DFT results

1. In2SbI, two-dimensional crystal: HSE06 (remark: doubtful) CBM depth below vacuum 2.43 eV